Calculations on ordered Fe4NiIn0.5Ga1.5 (space group #6) with GGA-PBEsol yield a mean distance from Ga to its 14 nearest neighbours of 2.673 Å and a mean distance from In to its 14 nearest neighbours of 2.726 Å.